Calculated properties

RuWO5 (Pmma), (100) surface, 9.6 Å film; HSE03 (remark: doubtful: the k-mesh, or the interpolation on it, may be too coarse); work function: 4.54 eV
CaCo2B2N (I4/mmm), (100) surface, slab thickness = 5.1 Å; HSE06 hybrid DFT (remark: doubtful); work function: 3.78 eV
MoCo8 (I4/mmm), (001) surface, 3.5 Å film; PBEsol+SOC (remark: doubtful); work function: 4.73 eV
LaZnAl (Pnma), (100) surface, slab thickness = 11.5 Å; DFT (PBEsol); work function: 4.10 eV
Fe8Ir (I4/mmm), (110) surface, slab thickness = 12.1 Å; N12; work function: 4.51 eV
SiTe (silicon monotelluride) (R-3m), two-dimensional structure, 3 ML; HSE06 hybrid DFT; work function: 3.76 eV
SrIrIn2Ga2 (Pmma), (001) surface, slab thickness = 7.3 Å; r2SCAN meta-GGA; work function: 3.15 eV
Pt (Fm-3m), (311) surface, 4.7 Å film; DFT-LDA; work function: 6.14 eV [lab value: Pt (Fm-3m): work function 5.4 eV (approximate)]
PdAl2 (Fm-3m), (110) surface, 6.2 Å film; DFT (PBEsol); work function: 4.51 eV
IrCo2NiGa4 (R-3m), (11-20) surface, slab thickness = 4.1 Å; HISS; work function: 4.97 eV
Ru4RhNi (P3m1), (11-20) surface, slab thickness = 8.0 Å; r2SCAN meta-GGA; work function: 4.44 eV
Y3CuO (Cmcm), (100) surface, slab thickness = 5.3 Å; r2SCAN+D3(BJ)-ATM; work function: 2.83 eV